Calculated properties

r2SCAN meta-GGA run on CaRh3Ge6 (space group Cmcm, no. 63) finished: imaginary dielectric function ε_2 (interband only) at 3 eV = 16, imaginary dielectric function ε_2 (interband only) at 5 eV = 11